formula; symmetry; case; functional; average DOS within approximately ±0.4 eV of the Fermi level [states/eV per atom]
Ta3Ru4Al; P4/mmm; substitutional germanium on the aluminum site, 1 out of 4; DFT-r2SCAN; 0.514
MoPt2Si3; Pmc2_1; -; r2SCAN+SOC; 0.199